DFT results

- Ga₂O₃ in the amorphous state, 72 Ga atoms, defect-free, quenched sample 1: r2SCAN meta-GGA (remark: not checked against measurements; a learned potential made the glass) Ga 1s XPS binding energy shift from the all-Ga average (initial-state approximation, mean of the 33 sites coordinated to 4 O) 0.12 eV, Ga 1s XPS binding energy shift from the all-Ga average (initial-state approximation, mean of the 34 sites coordinated to 5 O) -0.06 eV, Ga 1s XPS binding energy shift from the all-Ga average (initial-state approximation, mean of the 5 sites coordinated to 6 O) -0.39 eV
- amorphous InGaZnO4 (cooled at 270 K/ps), 24 Ga atoms, defect-free, quenched sample 8: r2SCAN meta-GGA (remark: not checked against measurements; a learned potential made the glass) Ga 1s XPS binding energy shift from the all-Ga average (initial-state approximation, mean of the 17 sites coordinated to 4 O) 0.05 eV, Ga 1s XPS binding energy shift from the all-Ga average (initial-state approximation, mean of the 6 sites coordinated to 5 O) -0.06 eV